Calculated properties

La4Bi2PS (Imma) was studied in r2SCAN+rVV10, where its imaginary dielectric function ε<sub>2</sub> (interband only) at 3 eV equals 10 and its imaginary dielectric function ε<sub>2</sub> (interband only) at 5 eV equals 8.1.

NaMgAsO<sub>4</sub> (I-4, no. 82) was studied in r²SCAN, where its convex hull distance ΔE<sub>hull</sub> equals 45 meV atom⁻¹, its cohesive energy equals 4.51 eV/atom and its calculated density equals 2.92 g cm⁻³.

Within r2SCAN+rVV10, RbLaZnS<sub>3</sub> (Cmcm, no. 63) is found to have an average net Bader charge per Rb atom of 0.83 e, an average net Bader charge per La atom of 1.92 e, an average net Bader charge per Zn atom of 0.84 e and an average net Bader charge per S atom of -1.20 e.

Within r²SCAN, CsAsF4 (P21) is found to have a K/μ of 2.57, a v<sub>l</sub> of 2.44 km/s, a S-wave velocity V<sub>S</sub> of 1.23 km/s, a v<sub>m</sub> of 1.38 km/s, a Debye temperature θ<sub>D</sub> of 149 K and a κ<sub>min</sub> of 0.36 W/m-K.